DFT results

BaTiOF4 [Pbcm, No. 57] by DFT-r2SCAN → calculated direct gap E_g^dir 3.93 eV
Ba2Lu2O5 [P4/mmm, No. 123] by DFT-r2SCAN → calculated direct gap E_g^dir 2.43 eV
CeB2O4Cl [P-1, No. 2] by r²SCAN+U → calculated direct gap E_g^dir 1.98 eV
NaNpO2(CO3) [Pmn21] by DFT-r2SCAN → calculated direct gap E_g^dir 1.74 eV, calculated band-gap energy (incl. SOC) 1.69 eV
CeMg2H7 [P41212] by DFT-r2SCAN → calculated direct gap E_g^dir 0.77 eV
Cd2SeS [P-4m2, No. 115] by r²SCAN+rVV10 → calculated direct gap E_g^dir 1.21 eV
CuScSeS [C2/m, No. 12] by DFT-r2SCAN → calculated direct gap E_g^dir 1.11 eV
Ag3PO4 [C2/c] by DFT-r2SCAN → calculated direct gap E_g^dir 1.32 eV
Ba2FeTaO6 [Fm-3m, No. 225] by r²SCAN+U → calculated direct gap E_g^dir 2.54 eV, calculated band-gap energy (incl. SOC) 2.45 eV
Ti3O5F [P-1] by r²SCAN+U → calculated direct gap E_g^dir 0.81 eV
Ga3SiCN3 [Pm, No. 6] by DFT-r2SCAN → calculated direct gap E_g^dir 3.04 eV
VP2S6 [P1, No. 1] by r²SCAN+rVV10 → calculated direct gap E_g^dir 0.43 eV
Ca2TaN3 [Cmc21, No. 36] by DFT-r2SCAN → calculated direct gap E_g^dir 3.40 eV, calculated band-gap energy (incl. SOC) 3.28 eV
HgZnS2 [Pmn21] by DFT-r2SCAN → calculated direct gap E_g^dir 0.87 eV, calculated band-gap energy (incl. SOC) 0.86 eV
SrNbF7 [P21/m, No. 11] by DFT-r2SCAN → calculated direct gap E_g^dir 5.42 eV
BaVS3 [Cc, No. 9] by DFT-r2SCAN → calculated direct gap E_g^dir 0.73 eV